Simulation summary

Cu2ScAlSe4 (space group I-42m, tetragonal), (001)-plane biaxial strain: +1.5%, cell clamped out of plane; DFT (PBEsol) (remark: without LO-TO splitting); highest zone-center phonon frequency: 332 cm⁻¹
Sn2Pb3Si3 (space group Cmm2, orthorhombic); DFT (PBEsol); formation energy: 0.32 eV per atom
ScNb2Mn3 (space group P4/mmm, tetragonal); DFT (PBEsol); density of states within about 0.2 eV of the Fermi level: 0.911 states/eV per atom; spin polarisation near the Fermi level: -47.32 %; largest spin moment on one atom: 0.598 μB
TiNbGe2Si2 (space group C2); DFT (LDA); theoretical band gap: 0.00 eV